According to r²SCAN, GaMg2CuTe4 (I-42m) has a crystal density of 4.716 g/cm^3, an average distance from each atom to its closest neighbor of 2.662 angstrom, a cell parameter a of 6.225 angstrom, a lattice parameter c of 12.58 angstrom and a ⟨dNN⟩ (Mg site, 4-fold coordination) of 2.777 angstrom.
According to vdW-DF-C09, Cr2S2ClI (Pmm2) has a cell volume per atom of 22.0 Å³ per atom.